r2SCAN meta-GGA predicts that an interstitial O2 molecule in amorphous In-Ga-Zn oxide (In:Ga:Zn = 3:1:1) (at a site beside a void where it rests at charge 0 as a triplet O2 molecule, with O bonded to no metal, and O bonded to In at 2.61 Å) (remark: a learned potential made the glass; not checked against measurements, and a related check on crystals missed; one site in one model; in a larger cell the conduction band may take its electrons) has a transition level below conduction band (0/-1) of 0.16 eV and a transition level below conduction band (-1/-2) of -0.19 eV.
RPBE gives the fcc iridium (111) junction containing 6.9 silicon atoms per square nanometre at the interface (bottom layer named first, in-plane close-packed rows parallel, upper lead aligned with lower lead) (remark: the same calculation in r2SCAN missed its lab check; an idealized interface) a work of separation (at the weakest cut) of 3.40 J/m².
transition-state theory on ωB97M-V//PBE0-D3(BJ) gives the gas-phase reaction Ti(OtBu)4 + H2O → Ti(OH)(OtBu)3 + tBuOH (remark: not checked against measurements; the barrier from the reactants' complex may be much higher) a log10 of the rate per molecule in s⁻¹ under 100 Pa of the co-reactant (200 °C) of -1.6, a log10 of the rate per molecule in s⁻¹ under 100 Pa of the co-reactant (300 °C) of -1.1 and a log10 of the rate per molecule in s⁻¹ under 100 Pa of the co-reactant (400 °C) of -0.7.
r2SCAN meta-GGA predicts that a Si vacancy with added 2 H near the interface of SiO2 on the polar faces of 4H-SiC (in the 4H-SiC, 3.2 Å away from interface 1 with SiO₂, Si face (0001)) (remark: one site in one model; the defect moves or rebonds away from this site; a broken-symmetry spin state; not checked against measurements) has a binding energy (positive if bound) relative to 2 free H atoms (charge 0 before and after) of 8.44 eV and a binding energy (positive if bound) relative to 2 free H atoms (Fermi level at the VBM of 4H-SiC) of 6.05 eV.
HSE06 hybrid DFT predicts that the O-O pair (ON–ON) in AlN (lowest-energy configuration for each charge state) (remark: the pair may not be bound; not checked against measurements) has a transition level above the valence band top at a hydrostatic volume change of -1.5% (+2/0) of 4.326 eV, a transition level above the valence band top at a hydrostatic volume change of +1.5% (+2/0) of 4.205 eV, a transition level above the valence band top at -2% biaxial strain in the (001) plane (+2/0) of 4.538 eV, a transition level above the valence band top at +2% biaxial strain in the (001) plane (+2/0) of 3.950 eV, a transition level above the valence band top at -1% strain under uniaxial stress along [100] in the most favourable orientation (+2/0) of 4.287 eV and a transition level above the valence band top at +1% strain under uniaxial stress along [100] in the most favourable orientation (+2/0) of 4.167 eV.
harmonic transition-state theory on optB88-vdW//rev-vdW-DF2 predicts that decomposition of surface-bound Ni(CH₂CHCH₂) to Ni* and CH₂CHCH₂* on Al/Ni-terminated NiAl (110) (remark: the same calculation in rev-vdW-DF2 missed its lab check on barriers) has a log10 of the forward rate constant in s⁻¹ (200 °C) of -1.5, a log10 of the forward rate constant in s⁻¹ (300 °C) of 0.8, a log10 of the forward rate constant in s⁻¹ (400 °C) of 2.4 and a log10 of the backward rate constant in s⁻¹ (300 °C, per site at unit coverages) of 8.9.
transition-state theory on RPBE with r2SCAN+rVV10's prefactor predicts that a single Re adatom at an A-type step on Re(0001) (remark: the same calculation in r2SCAN+rVV10 missed its lab check on barriers) has a rate per path of hopping along the step's foot (25 °C) of 2.3e-06 s⁻¹, a rate per path of hopping along the step's foot (100 °C) of 0.0098 s⁻¹, a rate per path of hopping along the step's foot (250 °C) of 130 s⁻¹ and a rate per path of hopping along the step's foot (400 °C) of 26000 s⁻¹.
transition-state theory on optB88-vdW//r2SCAN+rVV10 predicts that the reaction O-H* + HfCpCl3 → O-Hf(C5H5)Cl2* + HCl (HfCpCl3 = trichloro(cyclopentadienyl)hafnium) on amorphous Ta2O5 with 4.7 OH per nm² (1.27 nm² cell, gas at 10 Pa) (remark: not checked against measurements; one patch of a glass that a learned potential made; other bonds change too; the slab has a lower form; with estimated vibrations) has a Arrhenius activation energy of desorption of the gaseous product (250 °C) of 0.56 eV and a log10 of the rate constant of desorption of the gaseous product in s⁻¹ (250 °C) of 10.7.